Q: What does DFT (PBEsol) give for Cr2NiPtN (space group P4/mmm)?
A: The electronic DOS in a window of about ±0.4 eV centered on the Fermi energy is 1.101 states/eV per atom, the spin polarisation near the Fermi level is 23.91 %, the ω_max(Γ) of the simulation cell is 719.6 cm^-1 and the largest local magnetic moment (spin contribution) is 1.180 μB.

Q: What does DFT (PBEsol) give for Mg2Mn2SiGe (space group Imma) (remark: not the ground state)?
A: The electronic DOS in a window of about ±0.4 eV centered on the Fermi energy is 0.544 states/eV per atom, the spin polarisation near the Fermi level is -10.14 %, the Voigt–Reuss–Hill shear modulus is 54.44 GPa, the VRH-averaged elastic modulus E is 137.4 GPa, the ω_max(Γ) of the simulation cell is 372.6 cm^-1 and the largest local magnetic moment (spin contribution) is 1.890 μB.

Q: What does r²SCAN-L give for Ga5In3N6As2 (space group P3m1)?
A: The electronic DOS in a window of about ±0.4 eV centered on the Fermi energy is 0.105 states/eV per atom.

Task: estimate the r²SCAN+rVV10 result for CrPt5 (space group P4/mmm).
Answer: electronic DOS in a window of about ±0.4 eV centered on the Fermi energy 1.124 states/eV per atom, spin polarisation near the Fermi level 29.63 % and largest local magnetic moment (spin contribution) 2.943 μB

Q: What does DFT (PBEsol) give for tetragonal FeCu₂I₄ (space group I-42m)?
A: The electronic DOS in a window of about ±0.4 eV centered on the Fermi energy is 0.446 states/eV per atom and the largest local magnetic moment (spin contribution) is 3.180 μB.

Task: estimate the PBEsol+SOC result for Zr2Pt2Se7Te (space group P3m1).
Answer: electronic DOS in a window of about ±0.4 eV centered on the Fermi energy 0.279 states/eV per atom

Q: What does hybrid DFT (HSE06) give for orthorhombic ordered W₀.₄Mo₀.₆ (space group Fmmm)?
A: The electronic DOS in a window of about ±0.4 eV centered on the Fermi energy is 0.407 states/eV per atom.

Q: What does DFT (PBEsol) give for Bi2Sn3P6 (space group R3m)?
A: The electronic DOS in a window of about ±0.4 eV centered on the Fermi energy is 0.280 states/eV per atom.